First-principles data

formula & system & theory & remark & result \\
\hline
CH$_2$ + O → CH + OH reaction with all species adsorbed on Ir(100) & - & rev-vdW-DF2 & not checked against measurements & reaction energy (each species adsorbed separately) -0.83 eV \\
α-cristobalite SiO2(101) with 4.9 single silanols per nm² & reaction O-AlMe(OiPr)* + NH2 → O-AlMe(OCMe2)* + NH3 (hydrogen abstraction by a radical; following O-H* + AlMe2(OiPr) → O-AlMe(OiPr)* + CH4; the grafted Al is bonded to one O and one OH of the surface), 1.63 nm² cell & rev-vdW-DF2//r²SCAN+rVV10 & not checked against measurements; other bonds change too & reaction energy (from the separated reactants to the separated products) -0.67 eV; reaction energy (from the separated reactants to the adsorbed products, before desorption) -1.79 eV; desorption energy of the gaseous product 1.12 eV \\
reaction Rh(CH2CHCHCH)(Cp)* → Rh(Cp)* + CH2CHCHCH* on Rh(100) & - & optB88-vdW//rev-vdW-DF2 & this method puts whole depositions too far uphill; an adsorbate's ring lies on the surface, and has nearly left its metal & reaction energy (each species adsorbed separately) -0.22 eV \\
the reaction CH2CN* → CHCN* + H* on Al/Cu-terminated η2-CuAl(001) (axes b < c < a) & - & optB88-vdW//rev-vdW-DF2 & not checked against measurements & reaction energy (each species adsorbed separately) 0.21 eV \\